Within RPBE on rescaled r2SCAN geometries, oxygen trapped by the molybdenum vacancy in Mo₂C (No. 60) (O next to 5 Mo and 2 C) (remark: not checked against measurements; the lowest interstitial has a host atom off its site, which may take a high barrier to reach; in the undisturbed crystal it would dissolve less, bind to vacancies more strongly and perhaps move faster; a lower form may have been missed) is found to have a ZPE-uncorrected E_bind(O_i–vacancy) with attraction taken as positive of 1.12 eV and an O–vacancy binding energy (relative to interstitial O, positive for attraction, with r2SCAN ZPE correction) of 1.15 eV.
Within PBEsol on rescaled r2SCAN geometries, oxygen trapped by the hafnium vacancy in HfB₂ (No. 191) (O next to 1 B) (remark: not checked against measurements) is found to have a ZPE-uncorrected E_bind(O_i–vacancy) with attraction taken as positive of 1.91 eV and an O–vacancy binding energy (relative to interstitial O, positive for attraction, with r2SCAN ZPE correction) of 1.94 eV.